With PBEsol, we obtain for the (11-20) facet of trigonal Al2CS [P3m1, trigonal] (film thickness 5.2 Å) a computed smallest valence-to-conduction band gap at the same k-point of 0.791 eV.
With optB86b-vdW, we obtain for a 2D sheet of rhombohedral BiYSSe2 [R3m, rhombohedral] (3-layer) (remark: doubtful: the smearing may have much effect on the result) an electron affinity χ of 4.35 eV.
Calculations on Mn2CoGaN [P4/mmm] with PBE yield an atomic volume of 10.8 Å3/atom.
With PBEsol, we obtain for the (001) facet of orthorhombic indium monochloride [Cmcm, orthorhombic] (film thickness 20.3 Å) an E_vac − E_VBM of 4.90 eV.
Calculations on the (010) surface of HfPdSi [Pnma] (9.7 Å film) with PBE yield an E_surf of 2.25 J/m^2.
Calculations on Bi substituting for Te (next to 1 Cd and 3 Hg) in CdHg2Te3 [P3m1] (1 in 12) with PBEsol (remark: doubtful) yield a total magnetic moment per cell of 0.001 μ_B and a largest atomic spin magnetic moment of 0.000 μ_B.
Calculations on the (11-20) facet of rhombohedral ordered ZnS0.2Se0.4Te0.4 [R3m, rhombohedral] (film thickness 6.2 Å) with PBE yield an E_surf of 0.26 J/m^2.
With LDA, we obtain for a (101) film of PdZn (about 9 Å thick, with Mg for the outermost Zn) a work function of 4.00 eV.